| crystal | case | method | remark | result |
|---|---|---|---|---|
| B_Ge–H complex near the Ge(001)/GeO2 interface | z = 3.6 Å into Ge, with z = 0 at interface 1 | hybrid DFT (HSE06) | one site in one model; not checked against measurements | hydrogen binding energy (positive when bound, relative to the free atom) for a charge-conserving reaction at q = -1 1.52 eV; BE relative to gas-phase atomic H (EF − EV = 0 in Ge, positive = favorable binding) 2.01 eV; hydrogen binding energy referenced to the free atom for a Fermi level in the middle of the germanium band gap (positive when bound) 1.68 eV; binding energy relative to an isolated H atom with the Fermi level at the Ge conduction band minimum (positive = bound) 1.55 eV |
| C on O's site with added H near the interface of amorphous Al2O3 on bixbyite In2O3(001) | 2.5 Å into the bixbyite In2O3 from interface 1 | DFT (r2SCAN) | one site in one model; the defect moves or rebonds away from this site; an unsure charge correction; the passivant doesn't stay bonded at the defect; includes a wider rearrangement of the stack; its depth differs with its charge; not checked against measurements | binding energy relative to an isolated H atom (positive when bound) with the Fermi level at the valence band maximum of bixbyite In2O3 5.33 eV; BE w.r.t. free H atom (positive = bound, midgap EF in bixbyite In2O3) 4.50 eV |
| an O dangling bond (backed by two Hf) with added H near the interface of amorphous HfO2 on monolayer MoS2 | 1.2 Å into the amorphous HfO2 from interface 1 | HISS | one site in one model; a lower structure may be missing; not checked against measurements | hydrogen binding energy (positive when bound, relative to the free atom) for a charge-conserving reaction at q = 0 5.11 eV; ΔEb (positive if bound) vs. a free H atom, EF = Ev of monolayer MoS2 5.11 eV; ΔEb (positive if bound) vs. a free H atom, EF = (E_VBM + E_CBM)/2 of monolayer MoS2 4.65 eV; atomic H binding energy (positive if bound), EF at the CBM of single-layer MoS2 3.57 eV |
| C dangling bond (backed by three Si, a C adatom over a second-layer C) with added H near the interface of nitrided SiO2 on the polar faces of 4H-SiC | nitrided a-SiO2 on 4H-SiC(0001), Si face, interface 1, 0.4 Å into the SiO2 | DFT (r2SCAN) | one site in one model; a lower structure may be missing; the same calculation in HSE06 missed its lab check | hydrogen binding energy (positive when bound, relative to the free atom) for a charge-conserving reaction at q = 0 4.56 eV; energy required to remove the bound H as a free atom when the Fermi level lies at the 4H-SiC valence band maximum (VBM) 2.51 eV; binding energy relative to an isolated H atom with the Fermi level at midgap of 4H-SiC (positive = bound) 3.81 eV; Eb vs. free H atom (EF = Ec of 4H-SiC, > 0 if bound) 4.56 eV |
| C on Ga's site with added H near the interface of Al2O3 on GaN(0001) | 1.3 Å inside GaN from interface 1, Al2O3/GaN on the (0001) Ga face | HISS | one site in one model; includes a wider rearrangement of the stack; the passivant doesn't stay bonded at the defect; not checked against measurements | hydrogen binding energy (positive when bound, relative to the free atom) for a charge-conserving reaction at q = -2 4.06 eV; binding energy relative to an isolated H atom with the Fermi level at the conduction band minimum of GaN (positive = bound) 3.36 eV |
| missing O atom with H added, near the boundary of amorphous Al2O3 on amorphous In3GaZn2O8 | in the amorphous Al2O3, 5.2 Å away from interface 1 | hybrid DFT (HSE06) | one site in one model; the defect moves or rebonds away from this site; a lower state of another sort isn't counted; a lower structure may be missing; the passivant doesn't stay bonded at the defect; includes a wider rearrangement of the stack; not checked against measurements | Eb(H) at EF = midgap of a-In3GaZn2O8 (vs. free H atom, Eb > 0 means bound) 4.31 eV; dissociation energy for release of a free H atom, EF = E_CBM of a-In3GaZn2O8 3.18 eV |
| near-interface Ga dangling bond (three N neighbours) with an extra H, Si3N4 on polar-face GaN | 0.6 Å inside GaN from interface 1, Si3N4/GaN on the (0001) Ga face | HISS | one site in one model; a lower structure may be missing; a form with H as a separate proton is probably lower; not checked against measurements | hydrogen binding energy (positive when bound, relative to the free atom) for a charge-conserving reaction at q = 0 3.47 eV; binding energy relative to an isolated H atom (positive if bound) with the Fermi level at the valence band maximum of GaN 0.46 eV |
| Sn_Ga-H complex near the a-HfO2/a-InGa3Zn2O8 interface | in the amorphous InGa3Zn2O8, 1.2 Å away from interface 1 | hybrid DFT (HSE06) | one site in one model; includes a wider rearrangement of the stack; not checked against measurements | hydrogen binding energy (positive when bound, relative to the free atom) for a charge-conserving reaction at q = +1 1.14 eV; energy gain on capture of a free H atom (positive if bound), Fermi level at the a-InGa3Zn2O8 valence band maximum 5.78 eV; Eb(H) at EF = midgap of a-InGa3Zn2O8 (vs. free H atom, Eb > 0 means bound) 4.35 eV; dissociation energy for release of a free H atom, EF = E_CBM of a-InGa3Zn2O8 2.92 eV |
| C on O's site with added H near the interface of amorphous SiO2 on amorphous InGaZnO4 (model 2) | 6.6 Å into the amorphous InGaZnO4 from interface 1 | HISS | one site in one model; includes a wider rearrangement of the stack; the passivant doesn't stay bonded at the defect; not checked against measurements | hydrogen binding energy (positive when bound, relative to the free atom) for a charge-conserving reaction at q = 0 2.60 eV |
| nitrogen dangling bond with three Ga neighbours plus an added H atom, near the interface of a HfO2 on GaN(0001) stack | 1.2 Å inside GaN from interface 2, HfO2/GaN on the (000-1) N face | hybrid DFT (HSE06) | one site in one model; a lower structure may be missing; not checked against measurements | hydrogen binding energy (positive when bound, relative to the free atom) for a charge-conserving reaction at q = 0 4.69 eV; binding energy relative to an isolated H atom (positive if bound) with the Fermi level at the valence band maximum of GaN 4.69 eV; hydrogen binding energy referenced to the isolated atom (Fermi energy at the center of the GaN bandgap, positive if favorable) 3.79 eV; binding energy relative to an isolated H atom with the Fermi level at the conduction band minimum of GaN (positive = bound) 2.19 eV |
| N_O-H complex near the a-Al2O3/a-InGaZn4O7 interface | in the amorphous InGaZn4O7, 6.4 Å away from interface 1 | HISS | one site in one model; a nearby site is lower; a lower state of another sort isn't counted; includes a wider rearrangement of the stack; an unsure charge correction; not checked against measurements | energy gain on capture of a free H atom (positive if bound), Fermi level at the a-InGaZn4O7 valence band maximum 5.58 eV |
| N on Si's site with added H near the interface of pseudomorphic Si0.75Ge0.25 on Si(001) | z = 0.3 Å into Si, with z = 0 at interface 1 | hybrid DFT (HSE06) | one site in one model; not checked against measurements | hydrogen binding energy (positive when bound, relative to the free atom) for a charge-conserving reaction at q = 0 2.95 eV; binding energy relative to an isolated H atom (positive if bound) with the Fermi level at the valence band maximum of Si0.75Ge0.25 2.82 eV; hydrogen binding energy referenced to the isolated atom (Fermi energy at the center of the Si0.75Ge0.25 bandgap, positive if favorable) 2.95 eV; binding energy relative to an isolated H atom with the Fermi level at the conduction band minimum of Si0.75Ge0.25 (positive = bound) 2.65 eV |
| substitutional P on the Si sublattice with added H, near the interface of HfO2/SiO2 on Si0.75Ge0.25(001) with the in-plane lattice constant of Si | distance into Si0.75Ge0.25 from interface 1: 7.3 Å (upper (001) face of Si0.75Ge0.25, SiO2 overlayer) | DFT (r2SCAN) | one site in one model; not checked against measurements | hydrogen binding energy (positive when bound, relative to the free atom) for a charge-conserving reaction at q = +1 0.76 eV |
| near-interface V_N–H defect in the Al2SiO5/GaN(0001) stack | 0.8 Å inside GaN from interface 2, Al2SiO5/GaN on the (000-1) N face | DFT (r2SCAN) | one site in one model; includes a wider rearrangement of the stack; not checked against measurements | hydrogen binding energy (positive when bound, relative to the free atom) for a charge-conserving reaction at q = +1 1.45 eV |
| an O vacancy with added H near the interface of monoclinic HfO2(001) on amorphous SiO2 | 0.2 Å into the monoclinic HfO2 from interface 1 | DFT (r2SCAN) | one site in one model; not checked against measurements | hydrogen binding energy (positive when bound, relative to the free atom) for a charge-conserving reaction at q = -1 3.35 eV; binding energy (positive if bound) relative to a free H atom (Fermi level at the CBM of monoclinic HfO2) 3.35 eV |
| O vacancy plus H close to the interface between SiO2 and a polar face of GaN | amorphous SiO2 on GaN(0001) (Ga face), interface no. 1, 1.2 Å from the interface into the SiO2 | DFT (r2SCAN) | one site in one model; not checked against measurements | hydrogen binding energy (positive when bound, relative to the free atom) for a charge-conserving reaction at q = 0 2.53 eV |
| C_O-H complex near the a-Al2O3/a-InGaZnO4 interface | in the amorphous InGaZnO4, 3.5 Å away from interface 2 | HISS | one site in one model; includes a wider rearrangement of the stack; an unsure charge correction; the passivant doesn't stay bonded at the defect; not checked against measurements | energy gain on capture of a free H atom (positive if bound), Fermi level at the a-InGaZnO4 valence band maximum 5.52 eV; Eb(H) at EF = midgap of a-InGaZnO4 (vs. free H atom, Eb > 0 means bound) 3.74 eV |
| O dangling bond (backed by one Al and one H) with added H near the interface of amorphous Al2O3 on monolayer WSe2 | in the amorphous Al2O3, 0.8 Å away from interface 2 | HSE06+D3(BJ) | one site in one model; a lower structure may be missing; not checked against measurements | ΔEb (positive if bound) vs. a free H atom, EF = Ev of monolayer WSe2 4.19 eV; ΔEb (positive if bound) vs. a free H atom, EF = (E_VBM + E_CBM)/2 of monolayer WSe2 3.32 eV; atomic H binding energy (positive if bound), EF at the CBM of single-layer WSe2 2.44 eV |
| missing O atom with H added, near the boundary of amorphous Hf0.5Zr0.5O2 on amorphous SiO2 | in the amorphous Hf0.5Zr0.5O2, 0.3 Å away from interface 1 | hybrid DFT (HSE06) | one site in one model; a lower structure may be missing; the passivant doesn't stay bonded at the defect; includes a wider rearrangement of the stack; not checked against measurements | hydrogen binding energy (positive when bound, relative to the free atom) for a charge-conserving reaction at q = +2 0.22 eV; energy gain on capture of a free H atom (positive if bound), Fermi level at the a-Hf0.5Zr0.5O2 valence band maximum 5.11 eV |
| an O vacancy with added H near the interface of amorphous HfO2 on amorphous InGaZnO4 | 1.1 Å into the amorphous HfO2 from interface 1 | DFT (r2SCAN) | one site in one model; the defect moves or rebonds away from this site; a lower state of another sort isn't counted; a lower structure may be missing; the passivant doesn't stay bonded at the defect; its depth differs with its charge; not checked against measurements | hydrogen binding energy (positive when bound, relative to the free atom) for a charge-conserving reaction at q = +2 0.08 eV |
| N_O-H complex near the a-Al2O3/a-InGa3Zn2O8 interface | in the amorphous InGa3Zn2O8, 6.3 Å away from interface 1 | hybrid DFT (HSE06) | one site in one model; includes a wider rearrangement of the stack; an unsure charge correction; the passivant doesn't stay bonded at the defect; not checked against measurements | hydrogen binding energy (positive when bound, relative to the free atom) for a charge-conserving reaction at q = +5 3.86 eV; hydrogen binding energy (positive when bound, relative to the free atom) for a charge-conserving reaction at q = +4 3.07 eV; energy gain on capture of a free H atom (positive if bound), Fermi level at the a-InGa3Zn2O8 valence band maximum 5.51 eV; Eb(H) at EF = midgap of a-InGa3Zn2O8 (vs. free H atom, Eb > 0 means bound) 4.08 eV |
| Si vacancy–H complex near the Si3N4/Si(001) interface | z = 1.2 Å into Si, with z = 0 at interface 1 | DFT (r2SCAN) | one site in one model; includes a wider rearrangement of the stack; its rebonding leaves an atom further out short of a bond; not checked against measurements | BE relative to gas-phase atomic H (EF − EV = 0 in Si, positive = favorable binding) 3.70 eV |
| P on Si's site with added H near the interface of pseudomorphic Si0.5Ge0.5 on Si(001) | z = 3.4 Å into Si, with z = 0 at interface 1 | HISS | one site in one model; the passivant doesn't stay bonded at the defect; its depth differs with its charge; not checked against measurements | hydrogen binding energy referenced to the isolated atom (Fermi energy at the center of the Si0.5Ge0.5 bandgap, positive if favorable) 1.15 eV; binding energy relative to an isolated H atom with the Fermi level at the conduction band minimum of Si0.5Ge0.5 (positive = bound) 1.64 eV |
| As on Ga's site with added H near the interface of Al2O3 on cation-terminated In0.5Ga0.5As(001) | interface 2: In0.5Ga0.5As(001)/Al2O3, lower In0.5Ga0.5As face, cation termination, 9.3 Å into In0.5Ga0.5As | hybrid DFT (HSE06) | one site in one model; the passivant doesn't stay bonded at the defect; not checked against measurements | hydrogen binding energy (positive when bound, relative to the free atom) for a charge-conserving reaction at q = +1 2.10 eV; binding energy relative to an isolated H atom (positive if bound) with the Fermi level at the valence band maximum of In0.5Ga0.5As 1.96 eV; hydrogen binding energy referenced to the isolated atom (Fermi energy at the center of the In0.5Ga0.5As bandgap, positive if favorable) 2.10 eV; binding energy relative to an isolated H atom with the Fermi level at the conduction band minimum of In0.5Ga0.5As (positive = bound) 2.03 eV |
| missing O atom with H added, near the boundary of amorphous ZrO2 on amorphous Al2O3 | in the amorphous Al2O3, 1.9 Å away from interface 1 | DFT (r2SCAN) | one site in one model; a lower structure may be missing; the passivant doesn't stay bonded at the defect; not checked against measurements | hydrogen binding energy (positive when bound, relative to the free atom) for a charge-conserving reaction at q = +2 0.18 eV |
| missing O atom with H added, near the boundary of amorphous La2O3 on amorphous SiO2 | in the amorphous La2O3, 1.8 Å away from interface 1 | HISS | one site in one model; not checked against measurements | hydrogen binding energy (positive when bound, relative to the free atom) for a charge-conserving reaction at q = 0 3.62 eV; dissociation energy for release of a free H atom, EF = E_CBM of a-La2O3 4.07 eV |
| N on Si's site with added H near the interface of HfO2 on Si(001) | 1.8 Å into the Si from interface 1, the upper (001) face of Si against HfO2 | HISS | one site in one model; includes a wider rearrangement of the stack; its rebonding leaves an atom further out short of a bond; its depth differs with its charge; not checked against measurements | hydrogen binding energy (positive when bound, relative to the free atom) for a charge-conserving reaction at q = -2 4.46 eV |